We ran LDA on a substitutional Pb impurity at the Na site (Pb_Na) (next to 4 As, 5 Na and 3 Tl) in Na₂TlAs (space group P2₁/m) (1 out of 24) (remark: doubtful: it includes the strain energy of another functional's geometry) and found that its substitution energy is 1.1 eV.